Calculations on CaPdBi (Pnma, no. 62) with r2SCAN+rVV10 yield a density ρ of 8.28 g/cc, an energy above the lowest-energy combination of other phases of -57 meV/atom, a cohesive energy of 3.89 eV atom⁻¹ and a total density of states (TDOS) at EF of 0.47 per eV per atom.

With DFT-r2SCAN, we obtain for YNiPb (P63mc) a density ρ of 9.14 g/cc, an energy above the lowest-energy combination of other phases of 36 meV/atom, a cohesive energy of 4.33 eV atom⁻¹ and a total density of states (TDOS) at EF of 0.86 per eV per atom.

With B3LYP, we obtain for LiBa7W8O32 (I-4, no. 82) a density ρ of 5.93 g/cc and an energy above the lowest-energy combination of other phases of 72 meV/atom.

Calculations on Zr7Pd16Ga8Pb (Fm-3m) with DFT-r2SCAN yield a density ρ of 9.65 g/cc, an energy above the lowest-energy combination of other phases of 86 meV/atom, a cohesive energy of 4.76 eV atom⁻¹ and a total density of states (TDOS) at EF of 0.61 per eV per atom.

Calculations on Nd3AgSiS7 (P63, no. 173) with r2SCAN+rVV10 yield a density ρ of 5.02 g/cc and an energy above the lowest-energy combination of other phases of -37 meV/atom.

Calculations on xenotime-type LuPO4 with r2SCAN+rVV10 yield a density ρ of 6.58 g/cc, an energy above the lowest-energy combination of other phases of -196 meV/atom and a cohesive energy of 6.57 eV atom⁻¹. Measurements on it find a density of 6.5 g/cm³ (single crystal, Ce-activated).

With DFT-r2SCAN, we obtain for Pd13Al2 (C2/m, no. 12) a density ρ of 10.82 g/cc, an energy above the lowest-energy combination of other phases of 19 meV/atom, a cohesive energy of 4.38 eV atom⁻¹ and a total density of states (TDOS) at EF of 1.08 per eV per atom.

With DFT-r2SCAN, we obtain for LaPd5 (P6/mmm, no. 191) a density ρ of 10.07 g/cc, an energy above the lowest-energy combination of other phases of -36 meV/atom, a cohesive energy of 4.67 eV atom⁻¹ and a total density of states (TDOS) at EF of 0.99 per eV per atom.

With DFT-r2SCAN, we obtain for PdPt7 (Fm-3m, no. 225) a density ρ of 20.05 g/cc, an energy above the lowest-energy combination of other phases of -9 meV/atom, a cohesive energy of 5.48 eV atom⁻¹ and a total density of states (TDOS) at EF of 1.83 per eV per atom.

With r2SCAN+U, we obtain for Ni2GeO4 (Fd-3m, no. 227) a density ρ of 6.03 g/cc and an energy above the lowest-energy combination of other phases of -49 meV/atom.

With DFT-r2SCAN, we obtain for HfTiSi (I4/mmm, no. 139) (spin polarization neglected) a density ρ of 8.25 g/cc, a cohesive energy of 6.00 eV atom⁻¹ and a total density of states (TDOS) at EF of 0.873 per eV per atom.

Calculations on Pb16MnTi15O48 (Fm-3m) with r2SCANh yield a density ρ of 8.29 g/cc and an energy above the lowest-energy combination of other phases of 35 meV/atom.

With r2SCAN+rVV10, we obtain for Bi4O4Se3 (P4/mmm, no. 123) a density ρ of 8.83 g/cc, an energy above the lowest-energy combination of other phases of 30 meV/atom and a cohesive energy of 3.68 eV atom⁻¹.

With r2SCAN+rVV10, we obtain for Sr2Sn (Pnma, no. 62) a density ρ of 4.33 g/cc, an energy above the lowest-energy combination of other phases of -68 meV/atom and a cohesive energy of 3.22 eV atom⁻¹. As measured, Sr2Sn (Pnma) has a density of 4.29 g/cm³ (NiSiTi type, X-ray diffraction).

Calculations on BaIn2Te2Se2 (Cccm, no. 66) with DFT-r2SCAN yield a density ρ of 5.17 g/cc, an energy above the lowest-energy combination of other phases of 16 meV/atom and a cohesive energy of 3.46 eV atom⁻¹.

Calculations on Ni2Al3 (I4/mmm, no. 139) with DFT-r2SCAN yield a density ρ of 5.28 g/cc, an energy above the lowest-energy combination of other phases of 109 meV/atom, a cohesive energy of 4.55 eV atom⁻¹ and a total density of states (TDOS) at EF of 0.24 per eV per atom. In experiments on Ni2Al3 (P-3m1), the density is 4.9 g/cm³.